Calculated properties

We ran optPBE-vdW on Sn substituting for Pt in Pt3Al (space group Pm-3m) (1 in 24) (remark: doubtful: it includes the strain energy of another functional's geometry) and found that its substitution energy is -0.19 eV.